Pdᵢ in α-As₂Te₃ (C2/m) (chemical potentials referenced to the elemental phases) was studied in r2SCAN+rVV10 with HSE06 band edges (remark: a lower state may be missing; not checked against measurements), where its defect formation energy at mid-gap equals 0.09 eV and its preferred defect charge q with the electron chemical potential at mid-gap equals 0.00 e.

The band of the Si-H stretch of SiH bonded to three Si (one mode per cell) at the reacting site after the step Si2H5* → SiH* + SiH4(g) (at two bonded surface atoms (Si-Si2H5 and Si-H)) on otherwise H-covered Si(110) (1.3 nm² cell) was studied in r2SCAN+rVV10 (remark: not checked against measurements; the product may have lower forms), where its IR band intensity per simulation cell (electric field along the surface normal) equals 5.1 km/mol.

Within r2SCAN, Se-substituted InN (P63mc, N-site dopant fraction 6.25%, dopant concentration 2.0×10²¹ cm⁻³) (neutral dopants arranged periodically, fixed undoped r2SCAN cell, without spin-orbit interaction) (remark: the same calculation in HSE06 missed its lab check) is found to have an EF − E_VBM of 2.090 eV, an increase in the optical gap ΔEg,opt of 2.289 eV, an electron optical effective mass of 0.580 m₀ and a Drude plasma frequency of 2.18 eV.

An O atom (neighbours Ga at 1.91 Å (which has 5 O), In at 2.04 Å (5 O), In at 2.13 Å (6 O)) in a-InGaO (In:Ga = 1:1) (undefected host, quenched structure no. 6, broadening width 1 eV, energies corrected to reproduce the experimental peak in ZnO) was studied in r2SCAN with half a core hole (remark: not checked against measurements; a learned potential made the glass), where its O K-edge absorption cross section at the 1st of 2 peaks equals 0.83 Mb and its peak absorption cross section at the oxygen K edge (2nd peak out of 2) equals 1.19 Mb.

Within r2SCAN molecular dynamics, the recoil ejection of HfF from the surface of rearranged form of amorphous HfO2 with F, then modified (O replaced by 2 F: 1.7 per nm²) (E_recoil = 16.27 eV applied to HfF as a whole along the outward surface normal, 1 Hf-O and 6 Hf-F surface bonds, Hf 1.76 Å below the topmost atom, 1.19 nm² cell, 0 K, single trajectory, desorbing fragment = kicked atoms and any ligands dragged along, minus those lost) (remark: may be off, as the trajectory didn't conserve energy well; a learned potential made the glass) is found to have a rise of the departing fragment at a time of 143.41 fs of 3.52 Å, a rise of the departing fragment at a time of 166.9 fs of 4.01 Å and a rise of the departing fragment at a time of 193.82 fs of 4.56 Å.

The reaction Si-N + CH3OH → Si-OCH3 + H-N of one molecule with one Si-N bond in H-containing amorphous SiOCN (11 at.% H, simulated as Si₄₀O₄₀N₁₈C₁₀H₁₄) (at one 1.75 Å bond picked for a low product, with the attacked Si bonded to 2 O and 2 N, and the leaving N to 3 Si at angles of 125° and 126° to the bond, with the molecule beside it, before it reacts) was studied in r2SCAN+rVV10 (remark: the glass is a bond-switching model), where its Bader charge on the attacked Si atom equals 3.18 e, its net atomic charge of the leaving N from Bader analysis equals -2.29 e, its Bader charge of the oxygen from the molecule equals -1.20 e and its Bader charge of the transferred hydrogen equals 0.62 e.

One CO2 molecule in amorphous GeSe2 (at one cell's bottleneck, centred 2.28 Å from the nearest atom of the undisturbed glass, closest contact O to Se 3.00 Å) was studied in PBE0-D3(BJ) on r2SCAN+rVV10 geometries (remark: not checked against measurements; a learned potential made the glass), where its activation energy for permeation, from the gas phase to the top of the easiest path through the glass equals 0.37 eV and its migration barrier from the lowest-energy site to the highest saddle point on the most favorable path through the glass equals 0.78 eV.

Mg guest atoms at the symmetric (112̄2)[11̄00] tilt boundary of hcp Ru (solute coverage of 1.06 nm⁻²) was studied in r2SCAN (remark: this method missed its lab check), where its most negative segregation energy among the sites, from the most stable site in bulk Ru (negative = attractive) equals -0.48 eV.

Within CCSD(T)//ωB97X-D3(BJ), the gas-phase protolysis IrCl3 + HN(CH3)2 → Ir(N(CH3)2)Cl2 + HCl (remark: the same calculation in ωB97M-V missed its lab check on activation energies; strong spin-orbit coupling is left out; its basis overbinds saddles with such heavy atoms, so the barrier is probably too low) is found to have an enthalpic barrier at 298 K from infinitely separated reactants along the triplet reaction path of -29.9 kJ/mol.

Within r2SCAN+rVV10, the band of the wag of NH2 bonded to two Mo (mixed with the twist of NH2 bonded to two Mo; the lower in wavenumber of 2 such; one mode per cell) at the reacting site after the step N2H4 → NH2* + NH2* (N2H4 dissociates at its N-N bond) on Mo(110) with no preadsorbed species (1.1 nm² surface cell) (remark: such values missed their lab check in r2SCAN+rVV10; the product may have lower forms) is found to have a band position (harmonic approximation) of 677 cm-1 and a harmonic frequency of the deuterated isotopologue (D replacing H) of 517 cm-1.

Within HSE06 on r2SCAN geometries, AlP (F-43m) with Zn on 6.25% of the Al sites (1.5×10²¹ cm⁻³) (periodic array of neutral dopants, at the undoped r2SCAN lattice, no spin-orbit coupling) (remark: not checked against measurements) is found to have a rigid-band EV − EF of the undoped host at the same hole density of 0.216 eV and a density of states at EF with the host bands unperturbed and EF shifted to give the same hole concentration of 1e+22 per eV per cm³.

The (Hf_Al + Ge_Al) complex in wurtzite AlN (P6₃mc) (net charge 0 e) was studied in r2SCAN, where its mean Bader charge per atom for 2 N atoms lying 3.0 Å from the defect center equals -2.17 e, its Bader charge of one N atom 3.4 Å from the defect center equals -2.23 e, its mean Bader charge per atom for 2 Al atoms lying 3.4 Å from the defect center equals 2.41 e, its Bader charge of one Al atom 3.7 Å from the defect center equals 2.44 e, its Bader charge of one Al atom 3.9 Å from the defect center equals 2.42 e and its mean Bader charge per atom for 2 N atoms lying 4.2 Å from the defect center equals -2.40 e.

Within HSE06, interstitial carbon near the 4H-SiC(11̄00)/SiO₂ interface (in amorphous SiO₂, 5.1 Å from interface 2, coordinated by 1 O and 1 Si in charge state +2 and by 1 O and 2 Si in charge state -2) (remark: one site in one model; its depth differs with its charge) is found to have an integrated spin density in charge state -1 of 1 μ_B, a d(C–O), shortest bond of the C atom, q = -1 of 1.333 Å, a partial charge of the carbon atom from intrinsic atomic orbitals, charge state -1 of -0.50 e and a largest local magnetic moment by Hirshfeld analysis, on C, charge state -1 of 0.49 μ_B.

the ZrSSe-on-GaSe heterobilayer in the AbbA CbA stacking, ZrSSe planes S-Zr-Se bottom to top (stacking order: bottom → top, anions: uppercase, in-plane lattices: strained to match) was studied in rev-vdW-DF2 (remark: not checked against measurements), where its Ev vs. top-surface vacuum level equals -6.015 eV and its conduction band edge with respect to the vacuum level above the slab equals -5.378 eV.

Within r2SCAN, an In atom (bonded to 5 O; to 4 O without the defect; 3.74 Å from the defect) at an O vacancy (charge 0; the missing O was bonded to 4 In; nearest metals In at 1.7 Å, In at 1.9 Å, In at 2.3 Å, In at 2.4 Å and Ga at 3.5 Å) in a-InGaO (In:Ga = 2:1) (remark: not checked against measurements; a learned potential made the glass; it may ionize in a larger cell; with the core hole its sign may differ) is found to have an initial-state In 1s binding energy relative to the average for indium in the defect-free film of 0.23 eV and an In 1s binding energy shift in the initial-state approximation, relative to the same atom without the defect of 0.07 eV.

Within r2SCAN with a full core hole, an O atom (neighbours Zn at 1.98 Å (which has 4 O), Zn at 2.01 Å (4 O), Zn at 2.02 Å (4 O), Zn at 2.14 Å (4 O), Zn at 2.24 Å (4 O); 2.37 Å from the defect) at an O vacancy (charge +2; the missing O was bonded to 4 Zn; nearest metals Zn at 1.7 Å, Zn at 2.4 Å, Zn at 2.7 Å, Zn at 2.9 Å and In at 3.1 Å) in amorphous In-Zn oxide (In:Zn = 1:5) (1 eV broadening, energy scale calibrated to ZnO's measured peak) (remark: not checked against measurements; a learned potential made the glass; includes a lasting rearrangement of the glass) is found to have an O K-edge absorption cross section at the 1st of 2 peaks of 1.24 Mb and a peak absorption cross section at the oxygen K edge (2nd peak out of 2) of 0.47 Mb.